Computed values

With r2SCAN, we obtain for tetragonal Al₈Fe₄Eu in I4/mmm a shear modulus μ of 81.3 GPa, a Young's modulus of 194 GPa, a Poisson's ratio of 0.19, a crystallographic density Dx of 5.06 g/cm^3, a bulk modulus (K) of 104 GPa and a universal anisotropy index A^U of 0.33. With r²SCAN + SOC, we obtain for monoclinic MoCa₃O₆ in C2/m a valence-band spin splitting of 0.00 meV, a spin-splitting coefficient αVB of 0.00 eV Å, a magnitude of the conduction-band spin splitting of 0.00 meV and a spin-splitting strength α in the conduction band of 0.00 eV Å. Calculations on tetragonal Zn₃Pd₄Fe in P4/mmm with r2SCAN yield a Fermi-level density of states of 0.40 per eV per atom. With r²SCAN+rVV10, we obtain for orthorhombic Cs₃AsSe₄ in Pnma a Bader partial charge averaged over Cs sites of 0.79 e, a Bader partial charge averaged over As sites of 0.68 e and a Bader partial charge averaged over Se sites of -0.76 e. Calculations on orthorhombic Ga₂ZnSrSi in Imm2 with r2SCAN yield a colour parameter L* of 79, an a* (CIELAB colour) of -1, a b* coordinate in CIELAB colour space of -4 and a CIELAB chroma of 4. Calculations on La2AlSn8 in P4/mmm with r2SCAN yield an ε2 at 0.5 eV excluding the intraband (Drude) term of 139, an ε2 at 0.75 eV excluding the intraband (Drude) term of 65, an ε2 at 1 eV excluding the intraband (Drude) term of 46, an ε2 at 1.25 eV excluding the intraband (Drude) term of 41, an ε2 at 1.5 eV excluding the intraband (Drude) term of 32 and an ε2 at 2 eV excluding the intraband (Drude) term of 20. Calculations on orthorhombic ZrAcAsO₂ in Cmcm with r2SCAN yield a V/N of 18 Å³ per atom. With r2SCAN, we obtain for orthorhombic Ga₄Au₄Ca₃ in Immm an average Bader volume of Ca of 13.8 Å³, an average Bader volume of Au of 29.0 Å³ and an average Bader volume of Ga of 17.4 Å³. With HSE06, we obtain for monoclinic Sr₆S₅ in C2/m a computed bandgap energy of 0.7 eV. With r2SCAN, we obtain for cubic Co₆Ti₂C in Fm-3m an E_form of -0.2 eV atom⁻¹. Calculations on tetragonal GaZnPt₂ in P4/mmm with r2SCAN yield a hyperbolic window width of 0.00 eV and a mean interband ε″ (800–2500 nm) of 11. With r²SCAN+rVV10, we obtain for triclinic C₁₃H₈ClNO₃ in P-1 an average Bader volume of C of 9.6 Å³, an average Bader volume of H of 6.9 Å³, an average Bader volume of O of 15.8 Å³, an average Bader volume of N of 7.1 Å³ and an average Bader volume of Cl of 30.2 Å³. Calculations on trigonal PdSrTeO₆ in P312 with r2SCAN yield an O 2p orbital occupancy per atom of 5.0 and a band center ε_2p − E_VBM of occupied O states of -2.66 eV. With r2SCAN, we obtain for MnTa4C2S4 in P2/m a maximum integrated spin magnetization within an atomic sphere of 4.15 Bohr magnetons. Calculations on monoclinic Sn₂Cd₂K₃Rb in Pm with r2SCAN yield an E_form of -0.3 eV atom⁻¹. With r2SCAN, we obtain for the Mössbauer signal from 99Ru nuclei in orthorhombic RuSc₂Y in Immm an isomer shift at Ru nuclei with respect to a metallic Ru absorber of 0.04 mm/s, a Ru Mössbauer quadrupole coupling constant e²qQ of 0.64 mm/s, a ruthenium electric field gradient (Vzz) of 8.24 ×10²¹ V/m² and an asymmetry parameter η of the Ru EFG tensor of 0.69. With r²SCAN+rVV10, we obtain for tetragonal TlHBr₂ in I4/mcm a m* of holes parallel to the (001) plane of 0.58 m₀ and a hole effective mass along c of 0.60 m₀. Calculations on orthorhombic AlGa₅Mn₆ in Cmmm with r2SCAN yield a Fermi-level density of states of 0.32 per eV per atom. Calculations on Cs3Au2 in Pnma with r2SCAN yield a Fermi-level density of states of 0.83 per eV per atom. Calculations on triclinic C₂H₆N₈O₅ in P-1 with r²SCAN+rVV10 yield a bulk elastic modulus of 20 GPa. Calculations on rhombohedral AlNiBi₂O₆ in R3 with r²SCAN+U yield a first-order pressure coefficient of the electronic gap of -15.4 meV/GPa, a computed dE_g/d ln V of 1.94 eV, a computed derivative of the smallest direct gap with respect to ln V of 0.61 eV, a log-log slope of magnetic moment versus volume of 0.32 and a bulk modulus (K) of 126 GPa. With r2SCAN, we obtain for monoclinic Mn₂Zr₃ in C2/c a Bader partial charge averaged over Zr sites of 0.77 e and a Bader partial charge averaged over Mn sites of -1.15 e. With r2SCAN, we obtain for cubic ThRb₂TeO₆ in Fm-3m a nearest-neighbour Te–O distance of 1.95 angstrom, a nearest-neighbour Th–O distance of 2.31 angstrom and a nearest-neighbour Rb–O distance of 3.01 angstrom. With HSE06, we obtain for pyrite-type PtP2 in Pa-3 a computed Eg^dir of 2.12 eV, a computed Eg^SOC of 1.68 eV and a computed spin-orbit-corrected direct band-gap energy of 2.16 eV. With r²SCAN + SOC, we obtain for rhombohedral Sc₃PtNa₃O₈ in R-3m a valence-band spin splitting of 0.00 meV, a spin-splitting coefficient αVB of 0.00 eV Å, a magnitude of the conduction-band spin splitting of 0.00 meV and a spin-splitting strength α in the conduction band of 0.00 eV Å. Calculations on cubic PtRhSr₆Ba₂ in Fm-3m with r2SCAN yield a Ba 5p orbital occupancy per atom of 6.0, an occupied Ba 5p band center relative to the Fermi level of -14.98 eV, a Rh 4d orbital occupancy per atom of 9.1, an occupied Rh 4d band center relative to the Fermi level of -1.55 eV, a Pt 5d orbital occupancy per atom of 9.6 and an occupied Pt 5d band center relative to the Fermi level of -2.75 eV. With r2SCAN, we obtain for orthorhombic sodium dimolybdate in Cmce a Mo 4d orbital occupancy per atom of 3.4, a band center ε_4d − E_VBM of occupied Mo states of -3.48 eV, an O 2p orbital occupancy per atom of 4.8 and a band center ε_2p − E_VBM of occupied O states of -1.75 eV. Calculations on tetragonal Pd₅GeAs in P4/mmm with r2SCAN yield a Re(ε) at 633 nm of -9.4 and an imaginary part of the dielectric constant at a wavelength of 633 nm of 33. With r²SCAN+U, we obtain for trigonal CoNiHgF₆ in P-31c a TCW of -6.1 K. With r2SCAN, we obtain for triclinic Mn₈WSc₃ in P1 a maximum integrated spin magnetization within an atomic sphere of 3.44 Bohr magnetons. With r²SCAN+rVV10, we obtain for monoclinic BeAgKCl₄ in P2₁/m a nearest-neighbour Be–Cl distance of 2.00 angstrom, a nearest-neighbour Ag–Cl distance of 2.65 angstrom and a nearest-neighbour K–Cl distance of 3.05 angstrom. Calculations on cubic WKRb₂F₆ in Fm-3m with r²SCAN+U yield a computed Eg^dir of 3.02 eV and a computed Eg^SOC of 2.73 eV.